DFT (PBE) gives the Hf₄C₃N(112̄0) surface (space group R3̄m, No. 166) (slab thickness = 4.9 Å) an electronic density of states near the Fermi level (within about 0.2 eV) of 0.467 states/eV per atom.
MACE-MPA-0+D3(BJ) (machine-learned potential) predicts that the Mg₃ZnO₄(010) surface (space group C2/m, No. 12) (slab thickness = 6.0 Å) has a surface formation energy of 2.33 J m-2.
HSE06@PBE gives a neutral Mo self-interstitial (Moᵢ) in alpha-MoCl₃ (32-atom host supercell) (remark: doubtful) a calculated widest DOS gap near the Fermi level EF of 0.930 eV.
DFT (PBEsol) predicts that the Al₂AsBi(112̄0) surface (space group P3m1, No. 156) (slab thickness = 6.4 Å) has an IP of 4.74 eV.
LDA (VWN) gives rock-salt GaN (space group Fm3̄m, No. 225) a calculated band gap of 0.39 eV. When GaN (P63mc) is measured, the band gap is 3.3 eV (298 K).
DFT (r2SCAN) gives the PdPtSi₂(100) surface (space group Pmn2₁, No. 31) (slab thickness = 5.4 Å) a workfunction of 4.75 eV.
DFT (PBE) predicts that a neutral Ag-on-Ga antisite defect (Ag_Ga) in Ag₂InGaS₄ (space group I4̄, No. 82) (32-atom host supercell) (remark: doubtful) has a total spin magnetic moment of the cell of 0.126 μ_B and a largest on-site spin moment of 0.010 μ_B.
PBE+D3(BJ) gives HfTaPtSe6 (space group Cm) a calculated band gap of 0.00 eV.